{"formula": "monoclinic La8Zn2Al", "sg": "C2/m", "xc": "r²SCAN", "reflectance at 450 nm [%]": 66, "reflectance at 550 nm [%]": 68, "reflectance at 633 nm [%]": 67, "reflectance at 650 nm [%]": 67}
{"formula": "monoclinic Sr2ZnGa3", "sg": "Cm", "xc": "r²SCAN", "reflectance at 450 nm [%]": 57, "reflectance at 550 nm [%]": 59, "reflectance at 633 nm [%]": 52, "reflectance at 650 nm [%]": 53}
{"formula": "hexagonal Sc2Ir3Si", "sg": "P6_3/mmc", "xc": "r²SCAN", "reflectance at 450 nm [%]": 55, "reflectance at 550 nm [%]": 51, "reflectance at 633 nm [%]": 54, "reflectance at 650 nm [%]": 54}
{"formula": "CsTa2S4", "sg": "Pnnm", "xc": "r²SCAN+rVV10", "reflectance at 450 nm [%]": 32, "reflectance at 550 nm [%]": 26, "reflectance at 633 nm [%]": 24, "reflectance at 650 nm [%]": 24}
{"formula": "tetragonal VMo4Si3", "sg": "I4/mcm", "xc": "r²SCAN", "reflectance at 450 nm [%]": 54, "reflectance at 550 nm [%]": 53, "reflectance at 633 nm [%]": 57, "reflectance at 650 nm [%]": 57}
{"formula": "trigonal AuSbTe", "sg": "P3m1", "xc": "r²SCAN+rVV10", "reflectance at 450 nm [%]": 82, "reflectance at 550 nm [%]": 82, "reflectance at 633 nm [%]": 83, "reflectance at 650 nm [%]": 82}
{"formula": "tetragonal YScPd6", "sg": "P4/mmm", "xc": "r²SCAN", "reflectance at 450 nm [%]": 66, "reflectance at 550 nm [%]": 55, "reflectance at 633 nm [%]": 48, "reflectance at 650 nm [%]": 47}
{"formula": "monoclinic SrY5Te6", "sg": "C2/m", "xc": "r²SCAN+rVV10", "reflectance at 450 nm [%]": 12, "reflectance at 550 nm [%]": 13, "reflectance at 633 nm [%]": 30, "reflectance at 650 nm [%]": 35}
{"formula": "trigonal Mg7In2", "sg": "P-31m", "xc": "r²SCAN", "reflectance at 450 nm [%]": 90, "reflectance at 550 nm [%]": 89, "reflectance at 633 nm [%]": 88, "reflectance at 650 nm [%]": 88}
{"formula": "orthorhombic Pd4Bi", "sg": "Imma", "xc": "r²SCAN", "reflectance at 450 nm [%]": 57, "reflectance at 550 nm [%]": 60, "reflectance at 633 nm [%]": 62, "reflectance at 650 nm [%]": 62}
{"formula": "tetragonal ordered Ba0.25Sr0.75Mg", "sg": "P4/mmm", "xc": "r²SCAN", "reflectance at 450 nm [%]": 56, "reflectance at 550 nm [%]": 60, "reflectance at 633 nm [%]": 53, "reflectance at 650 nm [%]": 52}
{"formula": "Y2CuAg", "sg": "Fm-3m", "xc": "r²SCAN", "reflectance at 450 nm [%]": 33, "reflectance at 550 nm [%]": 38, "reflectance at 633 nm [%]": 49, "reflectance at 650 nm [%]": 53}